Computed values

We ran ωB97M-V//ωB97X-D3(BJ) on gaseous Ru(OMe) (name: methoxoruthenium) (remark: a ground state's spin is unsure; not a one-electron transition, so may not be a spectrum's first strong band) and found that its change in the anion's energy on relaxing from the neutral's geometry is -0.17 eV.
When SiH3 on Si-terminated CoSi2(111) is calculated with optB88-vdW//rev-vdW-DF2 (remark: the same calculation in rev-vdW-DF2 missed its lab check), the formation energy (against SiH4(g) and H2(g)) is -0.81 eV.
When Sn on the As site (Sn_{As}) in zinc-blende AlAs in F-43m, no. 216 (-1 charge state, 1 × 10²⁰ defects per cm³, excluding phonon scattering by free carriers) is calculated with PBEsol (partly with r2SCAN force constants) + T-matrix and Boltzmann transport (remark: the same calculation in r2SCAN missed its lab check on dopants that give free carriers; the defect's scattering is probably a little low), the lattice thermal conductivity at 300 K (with only the defect's force-constant change) is 47.9 W/(m K).
When gaseous HfO (name: hafnium monoxide) is calculated with B2GP-PLYP-D3(BJ)//ωB97X-D3(BJ) (remark: this method's mean absolute error is over its lab check's limit), the adiabatic ionization energy is 7.77 eV.
We ran r2SCAN-D4//ωB97X-D3(BJ) on the gas-phase dissociative ionization e⁻ + Mo(PhEt)(CO) → Mo(CO) + PhEt⁺ + 2 e⁻ (PhEt: ethylbenzene) (remark: not checked against measurements; the double hybrid and the other functionals disagree) and found that its thermochemical threshold energy at 0 K is 11.00 eV.
When the reaction CH3CHNHCH3* → CH3CNHCH3* + H* on Ir(111) is calculated with optB88-vdW//rev-vdW-DF2 (remark: the same calculation in rev-vdW-DF2 missed its lab check), the activation barrier from the adsorbed reactant is 0.57 eV.
When an O atom (bonded to 1 Ga and 3 Zn; 2.99 Å from the defect) at interstitial H (charge +1; as a hydroxyl; nearest metals Zn at 2.3 Å, Zn at 2.3 Å, Zn at 2.6 Å, Zn at 2.6 Å and In at 2.8 Å) in non-crystalline InGaZnO4 is calculated with DFT-r2SCAN (remark: not checked against measurements; a learned potential made the glass; without the cell's charged background, about 0.2 eV higher per unit of positive charge; with the core hole its sign may differ), the initial-state O 1s binding-energy shift (relative to its element's mean in the defect-free film) is 0.19 eV and the initial-state O 1s binding-energy shift (relative to the same atom without the defect) is -0.08 eV.
We ran LAK on r2SCAN geometries on an O atom (bonded to 1 In and 3 Ga; 3.90 Å from the defect) at an O vacancy (charge 0; the missing O was bonded to 3 In and 1 Ga; nearest metals In at 1.7 Å, In at 2.0 Å, Ga at 2.2 Å, In at 2.7 Å and Ga at 3.3 Å) in a-InGaO (In:Ga = 2:1) (remark: such values missed their lab check; a learned potential made the glass; includes a lasting rearrangement of the glass) and found that its quadrupole coupling C_Q of ¹⁷O is -2.21 MHz.
When the surface reaction SiH2OCH(CH3)2(ads) → SiHOCH(CH3)2(ads) + H(ads) on C49-TiSi2(021) with Si termination (lattice parameters a < c < b) is calculated with optB88-vdW//rev-vdW-DF2 (remark: not checked against measurements; the surface itself rearranges), the reaction energy (each species adsorbed separately) is -0.05 eV.
When the 6-cation-layer brookite TiO2(100) slab in vacuum (NH3 adsorbed on both surfaces at 1 per 28 Å² each, indexed to lattice parameters 9.2, 5.4 and 5.1 Å) is calculated with r2SCAN+rVV10 (remark: the same calculation in HSE06 missed its lab check; sensitive to the arrangement of H; the k-mesh can miss a band edge), the ionisation energy (from the bulk band edge, mean of both faces) is 6.12 eV.
When gaseous NbBr3 (name: niobium tribromide) is calculated with ωB97M-V//ωB97X-D3(BJ), the Nb 4d share of the orbital emptied by vertical ionization is 72 %, the Br 4p share of the orbital emptied by vertical ionization is 24 %, the share of the orbital emptied by vertical ionization that lies outside the free atoms' occupied shells is 4 % and the root-mean-square radius of the orbital emptied by vertical ionization is 1.6 Å.
When the reaction O-SiMe3* + N2O → O-SiMe2(OMe)* + N2 (oxidant's insertion; following O-H* + SiMe3(NMe2) → O-SiMe3* + HNMe2; the grafted Si is bonded to one O of the surface) on α-cristobalite SiO2(101) with 4.9 single silanols per nm² (1.63 nm² cell) is calculated with transition-state theory on r2SCAN+rVV10 (remark: not checked against measurements), the log10 of the rate of crossing the barrier in s⁻¹ (from the gas at 1 Torr, per free site, 100 °C) is -29.7, the log10 of the rate of crossing the barrier in s⁻¹ (from the gas at 1 Torr, per free site, 200 °C) is -23.0, the log10 of the rate of crossing the barrier in s⁻¹ (from the gas at 1 Torr, per free site, 300 °C) is -18.6, the log10 of the rate of crossing the barrier in s⁻¹ (from the gas at 1 Torr, per free site, 400 °C) is -15.5, the log10 of the rate constant of crossing the barrier in s⁻¹ (from the adsorbed state, 100 °C) is -23.3 and the log10 of the rate constant of crossing the barrier in s⁻¹ (from the adsorbed state, 200 °C) is -15.9.
We ran DFT-r2SCAN on the generalized stacking fault at half of the 1/6[11-2] displacement on (111) in a random fcc Al0.833Mg0.167 alloy (solute atoms not allowed to segregate) (remark: rough) and found that its expansion normal to the fault is 0.09 Å.
We ran r2SCAN+rVV10 on rescaled r2SCAN geometries on the V_Mo–H complex in cubic Mo3Si in Pm-3n, no. 223 (3 Mo and 1 Si around the H atom, energy to form the vacancy counted, H2 gas as the H source, removed Mo placed in a pure Mo reservoir) (remark: not checked against measurements) and found that its solution energy (without zero-point energy) is 2.30 eV and its solution energy (with zero-point energy from r2SCAN) is 2.37 eV.
We ran LAK + defect scattering theory on Ge on the Mo site (Ge_{Mo}) in tetragonal MoSi2 in I4/mmm, no. 139 (remark: not checked against measurements; only the initial slope, as a whole at.% may add far less; may not be converged with the cell's size) and found that its residual resistivity in the dilute limit (averaged over directions) is 383 μΩ cm per at.%.
We ran DFT-r2SCAN on N on the O site (N_{O}) in monoclinic Ga2O3 (O site with 3 Ga ligands, mean bond length 1.91 Å, net spin moment 1 μB when the charge is +2 and 0 μB when it is +1, metastable geometry at charge +1) (remark: the host also self-traps holes; such energies were too low in their lab check) and found that its vertical photoionization energy (hole release from charge +2) is 2.74 eV.
We ran DFT-HSE06 on interstitial H in a stack of monoclinic HfO2(010) between Mo(110) electrodes with 5.6 more O per nm² (interface 1, 4.1 Å between the defect and the outermost electrode plane, in m-phase HfO2, 9.4·10¹³ cm⁻²) (remark: one site in one model; the defect moves or rebonds away from this site; only its sign was checked against measurements) and found that its shift of the electron barrier (positive if the effective work function rises) is 0.01 eV.
We ran RPBE//rev-vdW-DF2 on an overlayer of C atoms on β-Mo2N(001) (mixed Mo/N termination) (periodic surface cell of 1.08 square nanometres) (remark: not checked against measurements; the surface itself rearranges) and found that its mean formation energy per adsorbate (6.5 per nm², against CH4(g) and H2(g)) is 1.40 eV and its mean formation energy per adsorbate (7.4 per nm², against CH4(g) and H2(g)) is 1.49 eV.
We ran CCSD(T)//PBE0-D3(BJ) on the gas-phase reaction Ru(EtCp)Me(CO)2 + NH3 → RuMe(NH2)(CO)2 + EtCpH (remark: not checked against measurements; the saddle lies below the separated products; the barrier from the reactants' complex may be much higher) and found that its activation enthalpy at 298 K (one step, from separated reactants) is 167.0 kJ/mol.
When the dissociation step Si(CH3)3(N(CH3)2)(ad) → Si(CH3)3(ad) + N(CH3)2(ad) on the Mo(110) slab is calculated with harmonic transition-state theory on r2SCAN+rVV10//rev-vdW-DF2 (remark: the same calculation in rev-vdW-DF2 missed its lab check on barriers; a lower path, on which other bonds change too, may exist; only an estimate, as no saddle converged), the log10 of the forward rate constant in s⁻¹ (200 °C) is 3.4, the log10 of the forward rate constant in s⁻¹ (300 °C) is 4.9, the log10 of the forward rate constant in s⁻¹ (400 °C) is 6.0, the log10 of the backward rate constant in s⁻¹ (300 °C, per site at unit coverages) is -5.3 and the log10 of the reaction probability per collision from the gas (300 °C) is -2.1.
We ran r2SCAN on r2SCAN+rVV10 geometries on a surface Hf atom (bonded to 6 O, and to O of the adsorbate; 3.1 Å below the adsorbate-free surface's top heavy atom) beside reacted hexafluoroacetylacetone (enol) (split into C5HF6O2 (on Hf) and H (on O)) on amorphous HfO2 with 6.7 OH per nm² (coverage 0.84 per nm²) (remark: one small patch, and a learned potential made the glass; other products may be lower) and found that its Bader charge of Hf (ground state) is 2.68 e and its Bader charge of Hf (with the core hole, counting its charge) is 2.83 e.
When the removal of one surface atom as AlF3(g) on AlN(0001) with every outermost Al singly capped (NH2:NH3 = 3:1), following NH2 → F ligand exchange at 3.0 nm⁻² (in-plane supercell area: 1.00 nm2) is calculated with rev-vdW-DF2//r2SCAN+rVV10 (remark: not checked against measurements; an upper bound; the polar slab has an unscreened field), the removal energy (at the easiest site found, with any ligands taken from the surface) is 8.29 eV.
When the reaction [C2H3O2]* + MoOF4 → F* + [C2H3O2]MoOF3 at a full inhibitor layer of acetic acid (bound by AcOH + NH2* → C2H3O2* + NH3; 4.3 per nm²) on amorphous Si3N4 with 4.3×10¹⁴ cm⁻² NH2 and 4.3×10¹⁴ cm⁻² NH (1.16 nm² periodic slab model) is calculated with r2SCAN+rVV10 (remark: not checked against measurements; a higher saddle may lie on the way; an unconfirmed saddle; its edge-sharing tetrahedra may be unusually reactive; one patch of a glass that a learned potential made; the slab has a lower form), the transition-state energy (relative to the separated reactants) is 0.61 eV and the activation barrier (from the adsorbed state) is 1.89 eV.
We ran HSE06-D3//r2SCAN+rVV10 on ZrCp(NMe2)3 adsorbed on Si0.5Ge0.5(100)-(2×1), with one Cl on each dimer atom (molecular adsorption, coverage 0.82 nm⁻²) (remark: not checked against measurements; the gap nearly closes, so it's sensitive to the cell and method; one random arrangement of the alloy) and found that its adsorption energy (negative if bound) is -0.68 eV.